Task: estimate the DFT (r2SCAN) result for Sr2TiSiO6 (#33) (treated as non-magnetic).
Answer: density 4.28 g/cm³ and cohesive energy 6.28 eV/atom

Task: estimate the DFT (r2SCAN) result for NaMg4 intermetallic (#57).
Answer: density 1.56 g/cm³, energy above competing phases 10 meV/atom, cohesive energy 1.57 eV/atom and states at Fermi level 0.38 per eV per atom

Task: estimate the DFT (r2SCAN) result for zinc rhodium oxide (Zn2RhO4) (#74).
Answer: density 6.50 g/cm³, energy above competing phases 53 meV/atom and cohesive energy 4.11 eV/atom

Task: estimate the DFT (r2SCAN) result for yttrium boride (Y6B) (#148).
Answer: density 4.17 g/cm³, energy above competing phases 112 meV/atom, cohesive energy 4.44 eV/atom and states at Fermi level 0.80 per eV per atom

Task: estimate the r2SCAN+U result for copper tantalum fluoride (Cu9Ta10F60) (#87).
Answer: density 3.02 g/cm³ and energy above competing phases 61 meV/atom

Task: estimate the DFT (r2SCAN) result for strontium tin tungsten oxide (Sr2SnWO6) (#1).
Answer: density 6.09 g/cm³, energy above competing phases 130 meV/atom and cohesive energy 5.73 eV/atom

Task: estimate the DFT (r2SCAN) result for niobium nitride (Nb3N2) (#162).
Answer: density 8.21 g/cm³, energy above competing phases 29 meV/atom, cohesive energy 6.91 eV/atom and states at Fermi level 0.32 per eV per atom

Q: What does DFT (r2SCAN) give for cobalt niobium telluride (CoNbTe2) (#14)?
A: The density is 7.07 g/cm³, the energy above competing phases is 86 meV/atom, the cohesive energy is 4.30 eV/atom and the states at Fermi level is 0.47 per eV per atom.